Simulation summary

Calculations on the O PKA in SiO₂ (α-quartz lattice, CN = 2 (Si), N_atoms = 180, T = 0 K, angle of recoil to [112̄0] ≈ 3°, to an outward bond vector = 22°, impact parameter b = 0.3 Å for O at 4.9 Å along the recoil direction, E_PKA = 39.1 eV, single run) with PBEsol on r2SCAN geometries (remark: not checked against measurements) yield an energy stored in the relaxed damage of 5.73 eV.
Calculations on the Hf PKA in HfO₂ (monoclinic baddeleyite structure, axes a < b < c, β = 99°, bonded to 7 O, 192-atom cell at 0 K, kicked along [1 0.27 -0.19], 39° from pointing at a bonded neighbour, on a line that passes 0.9 Å from the O atom 4.3 Å ahead, one trajectory after a recoil of 11.9 eV) with RPBE on r2SCAN geometries (remark: not checked against measurements) yield an energy stored in the relaxed damage of 2.86 eV.